First-principles data

monoclinic Hf3ZrPt4Ga2Bi2 (#5)
functional: HSE06
mean interatomic distance between zirconium and its 10 nearest neighbouring atoms: 2.994 angstrom
mean interatomic distance between hafnium and its 10 nearest neighbouring atoms: 2.989 angstrom